Computed values

## CaO2Zn [P3m1, no. 156], Zn(i)[0], 36-atom supercell, elemental reference states
PBEsol results
ΔEf: 0.48 eV

## Hg2La [P6/mmm, no. 191], O(i)[0], La-rich chemical potentials, 36 atoms per supercell, biaxial ε∥ = -1% in (0001)
PBEsol results
remark: doubtful
ΔEf: -3.41 eV

## InGaPSb [P3m1], neutral In-on-Sb antisite, 36-atom cell, from the pure elements
MACE-MPA-0 (machine-learned potential) results
ΔEf: 0.98 eV

## SiO2 [P1], neutral O vacancy (site 1 of 8), 24-atom cell, Si-rich
AM05 results
remark: doubtful: it includes the strain energy of another functional's geometry
ΔEf: 1.40 eV

## C15 TaV2 [Fd-3m], neutral V vacancy, 24-atom cell, Ta-rich
PET-OMat-S (machine-learned potential) results
ΔEf: 2.63 eV

## BaO3Zr [I4/mcm, no. 140], Va(Zr)[0], 30-atom supercell, elemental reference states
PBE results
remark: doubtful
ΔEf: 16.46 eV

## AsCNb2 MAX phase, As(C)[0], 32-atom supercell, elemental reference states
vdW-DF-C09 results
remark: doubtful: it includes the strain energy of another functional's geometry
ΔEf: 2.16 eV

## Zn4SSeTe2 [Amm2], neutral Te vacancy, 32-atom cell, from the pure elements
LDA results
remark: doubtful: it includes the strain energy of another functional's geometry
ΔEf: 3.75 eV

## In5IrLa [P4/mmm, no. 123], Ir(In)[0] (11-fold site), 28-atom supercell, elemental reference states
r2SCAN results
remark: doubtful: it includes the strain energy of another functional's geometry
ΔEf: 1.72 eV

## Ag2Al5 [R-3m, no. 166], N(i)[0], Ag-rich case, periodic cell with 28 atoms
PBE results
remark: doubtful: it includes the strain energy of another functional's geometry
ΔEf: -0.74 eV

## ordered Ta0.75Nb0.25 [Fm-3m, no. 225], Va(Ta)[0] (next to 4 Nb and 4 Ta), Ta-rich case, periodic cell with 32 atoms
PET-OMat-S (machine-learned potential) results
ΔEf: 2.45 eV

## Hf3Ti2Ga3 [P63/mcm], neutral Ti-on-Ga antisite, 32-atom cell, from the pure elements
AM05 results
remark: doubtful: it includes the strain energy of another functional's geometry
ΔEf: 1.77 eV

## SiTa2 [I4/mcm, no. 140], Va(Si)[0], Si-rich case, periodic cell with 24 atoms
PBE results
ΔEf: 3.34 eV

## ordered Hg0.5Cd0.5Se0.5Te0.5 [Pmm2, no. 25], Cu(i)[0], 32-atom supercell, elemental reference states
PET-OMAD-S (machine-learned potential) results
ΔEf: 0.86 eV

## ordered Sc0.75Al0.25N [Pmmm, no. 47], Va(Sc)[0] (site 1 of 2), 32-atom supercell under +0.75% (100) biaxial strain ({110} of the parent cubic lattice), pure-element chemical potentials
PBEsol results
ΔEf: 9.50 eV

## wurtzite GaN [P6_3mc, no. 186], Va(Ga)[0], N-rich case, periodic cell with 36 atoms
LDA results
remark: doubtful: it includes the strain energy of another functional's geometry
ΔEf: 6.87 eV

## ordered In0.5Ga0.5Te, Va(In)[0] in a sheet, 36-atom supercell, elemental reference states
PBE results
remark: doubtful: it includes the strain energy of another functional's geometry
ΔEf: 2.38 eV

## akimotoite (MgSiO3) [R-3], neutral Si-on-Mg antisite, 40-atom cell, from the pure elements
SevenNet-0 (machine-learned potential) results
ΔEf: 5.10 eV

## Ba2O6ScTa [P4/mmm, no. 123], Cu(i)[0], 30-atom supercell, elemental reference states
PBEsol results
remark: doubtful: it includes the strain energy of another functional's geometry
ΔEf: 3.88 eV

## ordered HgTe0.25S0.75 [P-43m, no. 215], Va(S)[0], 32-atom supercell, elemental reference states
LDA results
remark: doubtful: it includes the strain energy of another functional's geometry
ΔEf: 1.32 eV

## 2H-MoSe2, Mo(i)[0], Se-rich case, periodic cell with 24 atoms
rev-vdW-DF2 results
ΔEf: 5.11 eV

## AlAs3Ga5P3 [P1, no. 1], Va(P)[0] (site 2 of 3), 36-atom supercell, elemental reference states
r2SCAN+rVV10 results
remark: doubtful: it includes the strain energy of another functional's geometry
ΔEf: 3.85 eV

## ordered Sc0.5In0.25Al0.25N [Pmmm, no. 47], In(Sc)[0], 32-atom supercell, elemental reference states
revPBE results
remark: doubtful: it includes the strain energy of another functional's geometry
ΔEf: 4.57 eV

## GeBi2Sb2Te7 [P3m1], neutral Bi vacancy (site 1 of 2), 48-atom cell, from the pure elements
MACE-MPA-0 (machine-learned potential) results
remark: doubtful: it includes the strain energy of another functional's geometry
ΔEf: 1.69 eV